{"compound": "wurtzite Zn0.67Mg0.33O with Sr on 16.7% of the cation sites", "system": "stress-free, one quasi-random Zn24Mg16Sr8O48 cell, single domain", "method": "DFT-LDA", "remark": "not checked against measurements", "piezoelectric tensor component e33 [C/m2]": 1.48, "piezoelectric tensor component e31 [C/m2]": -0.61, "piezoelectric tensor component e15 [C/m2]": -0.55, "clamped-film piezoelectric coefficient e31,f [C/m2]": -1.48}
{"compound": "amorphous In-Zn mixed oxide with a molar In-to-Zn ratio of 5:1", "system": "In atom (with a share of the trapped electrons; neighbours O at 2.18, 2.25, 2.28, 2.30 and 2.41 Å; nearest metal In at 3.14 Å; 1.65 Å from the defect) at an O vacancy (charge 0; the missing O was bonded to 3 In; nearest metals In at 1.7 Å, In at 1.8 Å, In at 2.1 Å, In at 3.5 Å and In at 3.8 Å)", "method": "r2SCAN meta-GGA", "remark": "a learned potential made the glass; it may ionize in a larger cell", "Δns in the atomic sphere relative to the same atom without the defect": 0.07}
{"compound": "m-hafnium dioxide", "system": "Ta on the Hf site adjacent to Sr on the Hf site, charge 0, spin 1/2, about C1 symmetry, nucleus: Hf with 7 O at 2.02 to 2.46 Å, 2.03 Å from the atom with the most spin", "method": "DD-PBE0 on HSE06 geometries", "N↑ − N↓ in the atom's Voronoi cell [electrons]": -0.015}
{"compound": "amorphous In-Ga-Zn-O (In:Ga:Zn = 1:3:6)", "system": "10 non-hydroxyl O atoms (those within 4 Å of the defect) at interstitial H (charge -1; as a hydroxyl; nearest metals Zn at 2.3 Å, Zn at 2.3 Å, Zn at 2.6 Å, Zn at 2.7 Å and In at 2.8 Å)", "method": "r2SCAN meta-GGA", "remark": "not checked against measurements; a learned potential made the glass; metals trap two of the electrons, and in HSE06 such forms are almost never as stable as charge +1; without the cell's charged background, about 0.2 eV higher per unit of positive charge", "average defect-induced change in the initial-state O 1s binding energy of the same atoms [eV]": -0.11}
{"compound": "cubic trinickel silicide (Ni3Si)", "space_group": "Pm-3m", "system": "one Cl atom captured by the Si monovacancy, Cl next to 12 Ni, including the vacancy's formation, Cl taken from Cl2 gas, removed Si referred to the pure element", "method": "PBEsol on rescaled r²SCAN geometries", "remark": "not checked against measurements", "E_sol (no ZPE) [eV]": 4.56, "heat of solution with the ZPE correction calculated in r2SCAN [eV]": 4.56}
{"compound": "a-In-Sn-Zn-O (In:Sn:Zn = 3:1:2) containing an H_i defect", "system": "mean over sites", "method": "r²SCAN + transition-state theory", "remark": "a learned potential made the glass; not checked against measurements", "common logarithm of the proton jump frequency in s⁻¹ from one O to another over the lowest barrier, charge state +1, at 100 °C": 6.0, "common logarithm of the proton jump frequency in s⁻¹ from one O to another over the lowest barrier, charge state +1, at 250 °C": 7.9, "common logarithm of the proton jump frequency in s⁻¹ from one O to another over the lowest barrier, charge state +1, at 400 °C": 9.1}
{"compound": "zincblende Si0.5Ge0.5", "space_group": "F-43m", "system": "H interstitial adjacent to a Ge vacancy, an ordered alloy, net spin 1 μB at charge 0 and 0 μB at charge -1", "method": "DD-r²SCAN", "remark": "the same atoms are lower as another defect; the spin is unsure; a lower electronic state was found; such values missed their lab check", "effective phonon energy ħΩ in charge state 0, along the 0/-1 configuration coordinate [meV]": 14, "reorganisation energy λ for q = -1, starting at the q = 0 equilibrium geometry [eV]": 0.35, "Huang–Rhys factor in charge state -1, starting from the geometry of charge state 0": 25, "effective phonon energy ħΩ in charge state -1, along the 0/-1 configuration coordinate [meV]": 14}
{"compound": "H2 adsorbed on a Ru(10-15) slab already carrying 2.4 Me-amd per nm²", "system": "1.69 nm² cell, Me-amd: N,N'-dimethylacetamidinate", "method": "optB88-vdW//rev-vdW-DF2", "remark": "the same calculation in rev-vdW-DF2 missed its lab check on clean surfaces; an adsorbed state may be short-lived; it may split as it lands; the clean surface's cell may differ in width", "adsorption energy relative to that on the clean surface (positive = destabilized) [eV]": 0.19}
{"compound": "amorphous SiO2 with 4.1 OH per nm²", "system": "C atom (in C4H10AlO; bonded to 3 H and Al) of the adsorbed product of the step O-H* + AlMe2(OiPr) → O-AlMe(OiPr)* + CH4, coverage 0.69 per nm²", "method": "PBEsol ΔSCF on r²SCAN+rVV10 geometries", "remark": "its lab check passed, but had no case like this; one small patch, and a learned potential made the glass; the surface is metastable, as it has a lower form; the product may have lower forms", "BE(C 1s) relative to E_vac of the surface prior to adsorption (single-line experimental calibration) [eV]": 289.21}
{"compound": "amorphous In-Ga-Zn-O (In:Ga:Zn = 2:3:1)", "system": "O atom (bonded to 1 In and 2 Ga at 1.81 to 2.16 Å), defect-free, quenched sample 4", "method": "HSE06 on r²SCAN geometries", "remark": "such values missed their lab check; a learned potential made the glass", "electric quadrupole coupling constant C_Q of the O-17 nucleus [MHz]": 4.36}
{"compound": "clean Ir(111)", "system": "band of the torsion of CH3 bonded to N (4 modes per cell) at the reacting site after the step Hf(NMe2)4 → Hf(NMe2)3* + NMe2*, 1.0 nm² cell", "method": "r²SCAN+rVV10", "remark": "not checked against measurements; the product may have lower forms", "surface-normal component of the infrared intensity per cell [km/mol]": 0.6}
{"compound": "bond-breaking step CH3CH(CH3)OH* → CH3C(CH3)OH* + hydrogen adatom on rhodium (111) with a preadsorbed PF3 density of 3.0 nm⁻²", "system": "1.01 nm² cell", "method": "harmonic transition-state theory on optB88-vdW//rev-vdW-DF2", "remark": "the same calculation in rev-vdW-DF2 missed its lab check on clean surfaces' barriers; any barrier to entering the layer is left out; may be too fast, as any rise to the separated fragments isn't counted", "log10 of the probability of reaction per impinging gas molecule at 300 °C, provided the layer does not block it": -1.2}
{"compound": "MeOH adsorbed on Si(100)-(2×1), with one Br on each dimer atom", "system": "coverage 0.85 per nm², intact", "method": "HSE06-D3//r²SCAN+rVV10", "remark": "not checked against measurements", "adsorption energy (negative if bound) [eV]": -0.23}
{"compound": "amorphous In-Ga-Zn-O (In:Ga:Zn = 10:1:1)", "system": "Zn atom (bonded to 4 O; 3.56 Å from the defect) at interstitial H (charge -1; as a hydroxyl; nearest metals In at 2.3 Å, Zn at 2.4 Å, In at 2.5 Å, In at 2.7 Å and In at 2.9 Å)", "method": "r2SCAN meta-GGA", "remark": "not checked against measurements; a learned potential made the glass; it may ionize in a larger cell; metals trap two of the electrons, and in HSE06 such forms are almost never as stable as charge +1; includes a lasting rearrangement of the glass; without the cell's charged background, about 0.2 eV higher per unit of positive charge; with the core hole its sign may differ", "initial-state Zn 1s core-level binding energy shift relative to the Zn average in the defect-free film [eV]": 0.30, "change in the atom's initial-state Zn 1s binding energy on introducing the defect [eV]": -0.03}
{"compound": "galena (lead sulphide)", "space_group": "Fm-3m", "system": "Co on the Pb site", "method": "r²SCAN+rVV10", "unpaired-electron count n_unp at a net charge of 0": 3, "unpaired-electron count n_unp at a net charge of -1": 2, "local magnetic moment on the Co atom in charge state 0, within its PAW sphere [μ_B]": 2.45, "local magnetic moment on the Co atom in charge state -1, within its PAW sphere [μ_B]": 1.92}
{"compound": "reaction Sc(cyclo[CCHCHCHCH])(Cp)* → Sc(Cp)* + cyclo[CCHCHCHCH]* on Sc/Si-terminated ScSi(010) (axes c < a < b)", "method": "r²SCAN+rVV10//rev-vdW-DF2", "remark": "the same calculation in rev-vdW-DF2 missed its lab check; a much lower path may exist; no saddle, and the path may rise further", "barrier along the proposed path, relative to the adsorbed reactant [eV]": 2.47}